DFT results

Formula  Symmetry  System  Functional  Remark  Surface energy per unit area [J/m^2]
(110) Ti5Ru4Al surface  P4/mmm  6.5 Å thick  PBEsol  -  2.54
(11-20) In3Cu2Co2Sb3 surface  P3m1  4.1 Å thick  PBEsol  -  0.82
(100) SrZn2Ge2 surface  P4/nmm  8.7 Å thick  HSE12s  doubtful: it includes the strain energy of another functional's geometry  0.75
(110) RhSn4 surface  I4_1/acd  4.4 Å thick  r2SCAN  -  0.67
GdSi  Pnma  (010) surface, 3.8 Å film  r2SCAN  -  1.24
(11-20) LaPdP surface  P6_3/mmc  6.3 Å thick  PBEsol  -  1.42
(11-20) PdNiIn2Bi surface  P3m1  4.5 Å thick  HSE06  doubtful: it includes the strain energy of another functional's geometry  0.64
(110) Hf2Pt2AlSb surface  I-42d  8.8 Å thick  r2SCAN  -  1.93
LaZrNi2Ge2  P-3m1  (11-20) surface, 8.3 Å film  rev-vdW-DF2  doubtful: it includes the strain energy of another functional's geometry  1.75
(001) Sc2InN3 surface  Cmcm  9.1 Å thick  LDA  doubtful: it includes the strain energy of another functional's geometry  1.30
(11-20) InSnI3 surface  R-3  8.0 Å thick  r2SCAN  -  0.09
Ca6GaAl  I4/mmm  (100) surface, 13.1 Å film  PBEsol  -  0.61